[r2SCAN+rVV10] IrSr3LiO6 in R-3c, no. 167, Fe-for-Ir substitution, substitution level 1/4: density of states N(E) averaged over approximately EF ± 0.4 eV = 0.274 states/eV per atom, spin polarisation of the electronic states near the Fermi level = -95.83 %, total spin moment ms of the cell = 9 μB, largest single-site spin moment (m_max) = 2.427 μB
[r2SCAN+rVV10] high-pressure orthorhombic FeP4(0 1 0), film 10.1 angstroms in thickness: CBM depth below vacuum = 4.35 eV
[r2SCAN meta-GGA] ZnBeTe2(0 1 0) in Pmc21, no. 26, film 21.4 angstroms in thickness: calculated energy gap = 2.16 eV
[DFT (PBEsol)] Pt2NiCo in P-1, no. 2: magnetic moment = 0.84 Bohr magnetons per atom
[r2SCAN meta-GGA] Ga9ZnMg2 in P4/mmm, no. 123, neutral Mg interstitial, 24-atom supercell: density of states N(E) averaged over approximately EF ± 0.4 eV = 0.293 states/eV per atom
[MACE-MPA-0 (machine-learned potential)] Al5CuNi4 in P4/mmm, no. 123: V/N = 12.2 Å3/atom
[HSE06 hybrid DFT] PdTa in P4/nmm, no. 129: calculated energy gap = 0.00 eV
[HSE06 hybrid DFT] ZrMoGe in Pnma, (001) surface, 8.3 Å film: density of states N(E) averaged over approximately EF ± 0.2 eV = 0.514 states/eV per atom
[PET-MAD-S 1.6 (machine-learned potential)] SrCu2Sn in R-3m, (11-20) surface, 8.9 Å film: surface energy per unit area = 0.94 J/m2
[vdW-DF-cx] Bi2O2ClBr in P4mm, no. 99, freestanding sheet, 2-layer-thick film: ionization energy = 7.33 eV
[DFT (PBEsol)] Ti4NiPt3Ge4 in P-43m: V/N = 16.6 Å3/atom
[DFT (PBEsol)] Nb5Ba2O9 in P4/mmm, no. 123, Cd-for-Nb substitution (5-fold site), substitution level 1/10: substitution energy = 3.13 eV
[HSE06 hybrid DFT] Ga4NbVP2O16 in I-4: mixing energy relative to Ga2VPO8 and Ga2NbPO8 in the P-4 structure = -0.166 meV/atom
[HSE06 hybrid DFT] La2MnNiO6 in P21/c, neutral O interstitial, 40-atom cell (remark: doubtful: the cells may differ in a second way, such as a distortion that only some of them made, so their differences needn't come from the stated change): largest host-atom relaxation distance = 0.671 Å
[r2SCAN+rVV10+SOC] SnAsTe3 in R3m, no. 160, freestanding sheet, 2-layer-thick film: density of states N(E) averaged over approximately EF ± 0.2 eV = 0.442 states/eV per atom
[HSE06 hybrid DFT] AgAuZr4(1 1 0) in P4/mmm, no. 123, film 9.2 angstroms in thickness (remark: doubtful: it includes the strain energy of another functional's geometry): surface energy per unit area = 1.90 J/m2